First-principles data

a shorted capacitor of wurtzite Al0.67Sc0.33N (0001) between Ti-ended TiN(111) electrodes, 8 cation planes thick, ordered alloy with zigzag chains of the rarer cation, rock-salt TiN strained to fit the film, single domain, with Ga in place of all the outermost cations at its top interface, at the top electrode by r²SCAN+rVV10 (remark: this method missed its lab check; the electrode is strained by up to 5.6%; an interface reacted; carriers spilled into the film in r2SCAN+rVV10, so barriers and fields reflect a pinned band edge, not the interface; includes any change in the interface's bonding) → ferroelectric modulation of the electron barrier height (polarisation away from minus towards the electrode) -1.37 eV, effective screening length of the electrodes -0.052 Å
V on W's site in amorphous W2C, mean over sites by r2SCAN (remark: not checked against measurements; a learned potential made the glass; sites were chosen for an easy hop of the host's atom) → E_bind to an adjacent W vacancy (> 0 for attraction) -0.09 eV, activation barrier for a jump into an adjacent vacant W site 0.61 eV, activation energy offset from tungsten self-diffusion by vacancy hopping (migration energy difference minus vacancy binding energy) -0.14 eV
outward diffusion of O at the Ru(10-10) surface, the most weakly bound atom of an adsorbed layer of 4.3 O atoms/nm² (3 per cell), with the others left on the surface, from its most stable site 2.15 to 4.3 Å deep to that up to 2.15 Å deep by rev-vdW-DF2 (remark: not checked against measurements; not the effective barrier, as the route passes a lower minimum that would trap the atom) → transition-state energy relative to the initial state, excluding zero-point energy 1.43 eV
h-BN (P63/mmc), C on B's site next to a vacancy of N, at the measured lattice, charge +1, spin 1/2, about C2v symmetry, nucleus: N with 1 C at 1.32 Å and 2 B at 1.48 to 1.50 Å, 1.32 Å from the atom with the most spin, mean of 2 alike by DD-PBE0 on HSE06 geometries → a_iso(¹⁴N) 11.5 MHz, ¹⁴N anisotropic hyperfine constant b (A∥ = a + 2b) 3.14 MHz, quadrupolar coupling constant CQ for nitrogen-14 1.45 MHz, N↑ − N↓ in the atom's Voronoi cell 0.019 electrons
otherwise hydrogen-terminated diamond(110), reaction NH3(g) → NH2* + H* (dissociative adsorption) at two bonded surface atoms (bare C and bare C), 1.07 nm² supercell by r²SCAN+rVV10 (remark: not checked against measurements) → adsorption energy of the reactant before it reacts (negative values mean binding) -0.25 eV, reaction energy with the separated reactants as the zero of energy, to the product -1.96 eV
bare (110) surface of GaSb, etch step *GaF + HF(g) → *GaF-F + H (on 1 Sb), where F is shared with Ga (HF splitting its H-F bond; once the site has reacted with 1 HF), cell area 1.58 nm² by r²SCAN+rVV10 (remark: charges from the smooth valence density) → total Bader charge of the gas-derived atoms at the transition state -0.56 e, summed Bader partial charge of the atoms supplied by the gas (after reaction, before product desorption) -0.97 e
gas-phase transition state leading from Si(OCH3)3(CH2CH2CH3) and cyclic NHSiH2NHSiH2 to Si(OCH3)2(CH2CH2CH3)(NHSiH2NHSiH2OCH3), singlet path, step 1 of 2; second reactant: a molecular model of a silazane ring of two Si; surface modeled: silicon nitride by ωB97X-D3(BJ) → modulus of the imaginary frequency ω‡ 108 cm⁻¹, Hirshfeld charge of the first reactant fragment 0.07 e
In vacancy near the Al2O3/cation-terminated In0.5Ga0.5As(001) interface, 6.4 Å into the In0.5Ga0.5As from interface 2, the lower cation-terminated (001) face of In0.5Ga0.5As against Al2O3, at a site bonded to 4 As by TASK (remark: one site in one model; the same calculation in HSE06 missed its lab check) → thermodynamic charge transition level ε(-2/-3) referenced to the In0.5Ga0.5As valence band maximum 0.70 eV
first intermediate of Si-N bond cleavage by OH⁻ in the silicon nitride cluster model SiF3-NHSiF3 in aqueous solution, 3 further explicit waters, etchant at 1 mol/L, associative path; at this point: adduct by B3LYP-D4/C-PCM → interatomic distance r(Si-N) for the bond to the departing group 1.751 Å, Si–O bond distance (new bond) 1.663 Å, bond angle between the newly attached and departing groups 123 degrees
(111) face of bare silver, ordered monolayer of the phosphonic acid C11H25O3P (R-PO(OH)2 → RPO3H* + ½ H2, R = undecyl), molecules packed at 3.97 per nm², 2 to a cell by r²SCAN+rVV10 on rev-vdW-DF2 geometries (remark: not checked against measurements) → energy of reaction per attached molecule starting from the unfunctionalised substrate and the gas (negative if downhill) -2.24 eV, surface work function prior to functionalisation 4.55 eV
gaseous Mn(OH)2, name: dihydroxomanganese by binary-encounter-Bethe (BEB) theory on G0W0 levels//ωB97X-D3(BJ) (remark: not checked against measurements) → k_ion (Maxwellian electrons, kBT = 2 eV) 1.7e-16 m³/s, k_ion (Maxwellian electrons, kBT = 3 eV) 1.5e-15 m³/s, k_ion (Maxwellian electrons, kBT = 5 eV) 1e-14 m³/s, k_ion (Maxwellian electrons, kBT = 10 eV) 5.2e-14 m³/s
non-crystalline In–Ga–Zn oxide with [In]:[Ga]:[Zn] = 10:1:1, O atom (of a hydroxyl; neighbours Zn at 2.09 Å (which has 5 O), In at 2.20 Å (6 O), In at 2.29 Å (5 O); H at 0.969 Å; 0.97 Å from the defect) at interstitial H (charge -1; as a hydroxyl; nearest metals Zn at 2.5 Å, In at 2.6 Å, In at 2.8 Å, In at 2.9 Å and In at 3.3 Å) by HSE06 on r²SCAN geometries (remark: such values missed their lab check; a learned potential made the glass; it may ionize in a larger cell; metals trap two of the electrons, and in HSE06 such forms are almost never as stable as charge +1) → ¹⁷O quadrupole coupling constant (C_Q) -6.50 MHz, asymmetry parameter of the nuclear quadrupole interaction 0.38
clean (110) surface of molybdenum, C atom (bonded to 3 H and C; one of 6 alike) of intact adsorbed Mo(NtBu)2(NMe2)2, adsorption density 0.65 nm⁻² by r²SCAN+rVV10 (remark: at best metastable, as a reacted form is lower) → smallest bond length d(C–H) 1.09 Å, longest C–H bond 1.10 Å, C-C bond distance 1.54 Å, height relative to the topmost heavy atom of the surface before adsorption 3.6 Å
sinoite (disilicon dinitride oxide), carbon–carbon complex (C_N–C_N), minimum-energy configuration at every charge state by HSE06 (remark: not checked against measurements) → charge-state transition level (0/-1) referenced to the VBM 2.46 eV, pressure coefficient of ε(0/-1) − EV 13 meV/GPa, d(EC − ET)/dp, 0/-1 level 45 meV/GPa
gold (No. 225), Be substituting for Au at an intrinsic stacking fault (ISF) on (111), with respect to the same site in the bulk by r²SCAN (VASP) (remark: not checked against measurements; a lower structure may be missing) → site energy ΔE in a hexagonal (ABA) stacking environment, 1.2 Å from the central plane of the planar defect 0.003 eV, E_seg (cubic stacking, 3.6 Å from the fault midplane) -0.009 eV, E_seg (cubic stacking, 6.0 Å from the fault midplane) 0.004 eV, E_seg (cubic stacking, 10.7 Å from the fault midplane) 0.002 eV
the fifth transition state in the aqueous cleavage of the Si-O bond of SiF3-OSiH3 (a cluster model of SiO2) by H3PO4, 4 further explicit waters, etchant at 1 mol/L, associative path; at this point: Si-O breaks by ωB97M-V/SMD//B3LYP-D4 → WBI of the Si–O bond to the leaving group 0.22, IAO atomic charge at the Si centre 1.96 e, IAO-derived partial atomic charge on the O being displaced -0.83 e